Calculated properties

CdZnS2 [P3m1], +3% biaxial strain in the (10-10) plane, other dimensions held | vdW-DF-C09 | electron effective mass m* 0.13 m0
TaSiC2 [P3m1] | PET-OMat-S (machine-learned potential) | bulk modulus K 194 GPa
ThCr2Si2-type LaPd2As2, biaxially strained by +1.5% in the (001) plane | PET-MAD-S 1.6 (machine-learned potential) | strain energy Es 3.967 meV/atom | average in-plane normal stress (+ tensile, − compressive) 2.111 GPa
elpasolite Cs2LiLaCl6 [Fm-3m] | DFT (r2SCAN) | volume per atom 30.9 A^3/atom
PdTiSi2 [Pmn21] | MACE-MPA-0 (machine-learned potential) | wavenumber of the lowest-lying optical phonon at the Brillouin zone centre (negative if imaginary) 86.65 cm-1
hexagonal Mo3 Re1 S8 [P-6m2], at a pressure of 1.5 GPa | DFT-LDA | DOS within ~0.4 eV of EF 0.259 states/eV per atom
cubic diamond (C), (001) biaxial strain, ε∥ = -1.5%, ε⊥ = 0 | DFT (PBE) (remark: doubtful) | refractive index difference ne − no 0.035; vs observed: unstrained C (graphite, P63/mmc): size of the birefringence 0.5 (single crystal)
tetragonal ordered GaAs0.5Sb0.5 [P-4m2], lattice fixed to that of In2AsSb | DFT-LDA | elastic constant C44 29.13 GPa | VRH Poisson's ratio 0.049 | polycrystalline longitudinal elastic wave velocity vl 3.490 km/s | speed of sound (shear waves, polycrystal) 2.404 km/s | ΘD (elastic) 249.2 K
cubic Hf1 Ni1 Si1 [F-43m] | WC | theoretical lowest direct band-gap energy E_dir 1.102 eV
trigonal Al3 C4 Nb3 [P3m1], at a pressure of 5 GPa | DFT (r2SCAN) | volume per atom 12.2 A^3/atom
SrPbTi2O6 [P4/mmm], +2.25% biaxial strain in the (001) plane | DFT (PBEsol) | strain energy Es 12.87 meV/atom | average in-plane normal stress (+ tensile, − compressive) 7.382 GPa
Sb2 Se1 Te2, 2D sheet | PBE0@PBE | theoretical lowest direct band-gap energy E_dir 1.691 eV
Cd1 Ge1 Se3, 2D sheet | PBEsol+D3(BJ) | DOS within ~0.2 eV of EF 0.428 states/eV per atom
monoclinic Mo1 S3 Se1 W1 [Cm], biaxially strained by +1.5% in the (100) plane | r2SCAN+D3(BJ) | volume per atom 19.0 A^3/atom
Zr4Mo5Fe3 [C2/m], +2% uniaxial strain along [010] | PET-OMat-S (machine-learned potential) | strain energy Es 2.785 meV/atom | σ (uniaxial, tension positive) 2.786 GPa
cubic AlP, biaxially strained by -1.6% in the (111) plane | GLLB-SC | theoretical lowest direct band-gap energy E_dir 4.587 eV; vs observed: unstrained AlP (cubic, F-43m): smallest direct gap 3.6 eV (4.2 K, at Γ point)